crystal & system & method & As displacement from the ideal lattice site [angstrom] \\
\hline
GaN & gallium-site arsenic (As_Ga), neutral & r2SCAN & 0.03 \\
InP & indium-site arsenic (As_In), charge +2 & r2SCAN & 0.00 \\